Q: What does TPSS give for Co3Ni3Cd2C2 (cobalt nickel cadmium carbide) (P4mm) (biaxial ε∥ = +1.5%, (110) plane)?
A: The net spin moment is 0.21 μ_B/atom.

Q: What does DFT (PBE) give for the Ti-Ni-Al compound TiNiAl2 (I4/mmm) (+1.5% [001] uniaxial strain)?
A: The net spin moment is 0.27 μ_B/atom.